CGeSi2 (space group R3m) | r2SCAN+D3(BJ) | DOS near E_F (about ±0.2 eV): 0.188 states/eV per atom
Ba2O9SrTi3 (space group Cm), (001) plane strained biaxially by +0.75% | GGA-PBEsol | maximum first-shell bond length around barium: 2.913 Å | lattice strain Δd/d_0 of the (001) planes: -0.692 %
tetragonal OSZr (space group P4/nmm), (001) plane strained biaxially by -1% | DFT-LDA | strain energy: 3.036 meV/atom | half-trace of the in-plane stress tensor (compression negative): -3.763 GPa
CsCdF2I (space group Pmmm) | GGA-PBE | electron effective mass: 0.37 mₑ